Simulation summary

We ran r²SCAN on HSE06 geometries on Nb on Si's site in diamond cubic Si (Fd-3m) (charge 0, spin 1/2, about D2d symmetry, nucleus: Si with 4 Si at 2.35 to 2.36 Å, 3.84 Å from the atom with the most spin, mean of 4 alike) (remark: the isotropic part lacks core polarization) and found that its isotropic HFCC of ²⁹Si is -1.42 MHz and its axial component b of the ²⁹Si hyperfine tensor (A∥ = a + 2b) is 0.18 MHz. When P on Si's site next to interstitial F in alpha-quartz SiO2 (P3221) (charge +1, spin 1/2, about C1 symmetry, nucleus: Si with 4 O at 1.62 to 1.88 Å and 1 F at 1.64 Å, 1.88 Å from the atom with the most spin) is calculated with DD-PBE0 on HSE06 geometries (remark: HSE06, which gave the structure, may spread the hole too far; the isotropic part lacks core polarization), the isotropic HFCC of ²⁹Si is 13.9 MHz and the axial component b of the ²⁹Si hyperfine tensor (A∥ = a + 2b) is -0.47 MHz. We ran HSE06 on B$_{\mathrm{C}}$-F$_{\mathrm{i}}$ in 4H-carborundum (P6$_3$mc, no. 186) (4H polytype, charge +1, spin 1/2, on the quasi-cubic site of C, about Cs symmetry, nucleus: Si with 3 C at 1.87 to 1.90 Å and 1 B at 1.92 Å, 1.92 Å from the atom with the most spin, mean of 2 alike) (remark: the isotropic part lacks core polarization) and found that its isotropic HFCC of ²⁹Si is 12.4 MHz and its axial component b of the ²⁹Si hyperfine tensor (A∥ = a + 2b) is -3.12 MHz. We ran DD-PBE0 on HSE06 geometries on Hf on Si's site in β-Si3N4 (P63/m) (charge -1, spin 1/2, about Cs symmetry, nucleus: Si with 4 N at 1.67 to 1.77 Å, 2.95 Å from the atom with the most spin) (remark: the isotropic part lacks core polarization) and found that its isotropic HFCC of ²⁹Si is -17.2 MHz and its axial component b of the ²⁹Si hyperfine tensor (A∥ = a + 2b) is -0.71 MHz.